First-principles data

Al5BiAs2Se3 (Pmm2)
functional: DFT-r2SCAN
average electron effective mass: 0.36 m_e

Ca2 Ga1 Sc3 Te8 (Pm)
functional: HLE17
average electron effective mass: 1.02 m_e

Ag1 Ga1 Mg2 S4 (I4̄2m)
functional: DFT-r2SCAN
average electron effective mass: 0.24 m_e

K1 La1 Se2 (R3̄m), on the lattice of RbLaSe2
functional: WC
average electron effective mass: 0.68 m_e

Ge1 In1 S1 Sb1 (P3m1)
functional: r2SCAN+D3(BJ)
average electron effective mass: 0.16 m_e

Sb1 Se3 Si1 (R3̄)
functional: rVV10
remark: doubtful: the gap is so narrow that the bands may be inverted
average electron effective mass: 0.11 m_e

Al1 Cd1 Ga1 S1 Se3 (P1)
functional: HSE12
average electron effective mass: 0.21 m_e

Br4 S1 Se1 Sr4 (C2/m)
functional: vdW-DF3-opt2
remark: doubtful
average electron effective mass: 0.75 m_e

K1 Li2 S4 Sb1 (I4̄2m)
functional: DFT-PBEsol
average electron effective mass: 0.63 m_e

Sr2Sn3O8 (C2/m)
functional: DFT-r2SCAN
average electron effective mass: 0.36 m_e

Ag2 As2 Ba1 Sr1 (P3̄m1)
functional: DFT-r2SCAN
remark: doubtful: the gap is so narrow that the bands may be inverted
average electron effective mass: 0.03 m_e

Cd2 Pb3 S3 Te2 (R3m)
functional: DFT-PBEsol
average electron effective mass: 0.21 m_e